DFT-PBEsol predicts that TiCo4Al3 (I4/mmm) (at 9 GPa) has a net moment of 0.07 μB/atom.
DFT-PBEsol predicts that TaTiCo6 (Pmm2) (+1% biaxial strain in the (001) plane) has a net moment of 0.57 μB/atom.
DFT (r2SCAN) gives MnPt2Pd8 (#12) (ferromagnetic configuration) a net moment of 0.63 μB/atom.
DFT-PBEsol predicts that Ti3CrGe4 (R-3m) has a net moment of 0.25 μB/atom.